We ran GLLB-SC on V2MoO8 [Cmm2] (+0.75% uniaxial strain along [100]) and found that its electron effective mass is 1.08 m_e.
We ran GGA-PBEsol on cubic perovskite silver tantalate and found that its electron effective mass is 0.32 m_e.
We ran rVV10 on C6H6BIO2 [P-1] (under an applied pressure of 1.5 GPa) and found that its electron effective mass is 1.68 m_e.
When Cs1 H8 Pd2 Rb3 [P-4] (under an applied pressure of 4 GPa) is calculated with LDA, the electron effective mass is 1.05 m_e.
We ran SCAN on Ag2 Se3 Si1 [Cmc2_1] and found that its electron effective mass is 0.14 m_e.
When Bi1 Se3 Si1 [R-3] is calculated with optPBE-vdW, the electron effective mass is 0.16 m_e.
When C6H3Cl2NO2 [P2_1/m] is calculated with HSE06+D3(BJ) (remark: doubtful: the result may have an error that comes from the set-up or the analysis), the electron effective mass is 2.47 m_e.
We ran r²SCAN on Ba3 O9 Ti2 Zr1 [Pmm2] and found that its electron effective mass is 0.81 m_e.
When Ca1 La2 Nb2 O9 [I4/mmm] is calculated with r²SCAN, the electron effective mass is 0.45 m_e.
When TaNb2VO10 [Cm] (at 6 GPa) is calculated with mBJ, the electron effective mass is 1.01 m_e.
We ran LDA on In2S3 [R-3c] (+5.4% shear strain between [11-20] and [1-100]) (remark: doubtful: the gap is so narrow that the bands may be inverted) and found that its electron effective mass is 0.07 m_e.
We ran LDA on Hg1 Pb1 Se2 [Pmc2_1] (remark: doubtful) and found that its electron effective mass is 0.49 m_e.
When Ga1 O3 Y1 [Pm-3m] (keeping the LaGaO3 lattice) is calculated with vdW-DF-C09, the electron effective mass is 0.50 m_e.
When F6 Hf1 In1 Na1 [P312] (+3% equibiaxial strain in (10-10), other strain components zero) is calculated with GGA-PBEsol, the electron effective mass is 0.75 m_e.
We ran HSE on MgCdZnSe3 [P63mc] (at 6 GPa) and found that its electron effective mass is 0.15 m_e.
We ran PBEsol+D3(BJ) on Rb2SrF2I2 [I4/mmm] and found that its electron effective mass is 0.34 m_e.
When Cd3 Se1 Te4 Zn2 [Cm] (under an applied pressure of 3 GPa) is calculated with GGA-PBEsol, the electron effective mass is 0.07 m_e.
We ran mTASK on Cs1 K1 Se1 Te1 [P3m1] (+1.2% uniaxial strain parallel to [11-20]) and found that its electron effective mass is 0.49 m_e.
We ran GGA-PBEsol on CdHgS2 [Pna21] (+1.5% biaxial strain in the (001) plane, other dimensions held) (remark: doubtful: the gap is so narrow that the bands may be inverted) and found that its electron effective mass is 0.04 m_e.
We ran HSE06+D3 on 1T-hafnium(IV) selenide and found that its electron effective mass is 0.46 m_e.
When carbon dioxide (CO2) [C2/m] is calculated with r²SCAN+rVV10 (remark: doubtful), the electron effective mass is 1.28 m_e.
We ran GGA-PBEsol on Ca4Mg2As2BiSb [Cm] and found that its electron effective mass is 0.29 m_e.
When stannous oxide (SnO) [Pca2_1] is calculated with WC, the electron effective mass is 0.51 m_e.
When Ca3Ga3Si2SbO14 [P321] (+3% biaxial strain in the (0001) plane) is calculated with HSE, the electron effective mass is 0.43 m_e.
We ran r²SCAN+D3(BJ) on B4 C1 Cl6 O1 [R3m] (remark: doubtful: the result may have an error that comes from the set-up or the analysis) and found that its electron effective mass is 2.29 m_e.
When calcium acetylide (CaC2) [I4/mmm] (biaxially strained by +1.5% in the (001) plane) is calculated with mBJ, the electron effective mass is 0.50 m_e.
When Al4SnGeTe2 [I-4] (-1.2% uniaxial strain along [110]) is calculated with r²SCAN (remark: doubtful), the electron effective mass is 0.23 m_e.
We ran r²SCAN+D3(BJ) on tetrachlorosilane (SiCl4) [I-43m] (under an applied pressure of 1.5 GPa) and found that its electron effective mass is 0.86 m_e.
We ran rev-vdW-DF2 on zirconium trisulphide (ZrS3) [P2_1/m] (-1.5% uniaxial strain parallel to [001]) and found that its electron effective mass is 0.82 m_e.
We ran r²SCAN on GaAl3P2Sb2 [Amm2] (-2% uniaxial strain along [001]) and found that its electron effective mass is 0.19 m_e.
When Cs4Ca2Cl4IBr3 [Amm2] (+1% uniaxial strain along [010]) is calculated with LDA, the electron effective mass is 0.35 m_e.
When Hf4 In1 Ni4 Sb2 Tl1 [I-4] (keeping the Hf4Pt4TlInSb2 lattice) is calculated with GGA-PBEsol (remark: doubtful: the gap is so narrow that the bands may be inverted), the electron effective mass is 0.53 m_e.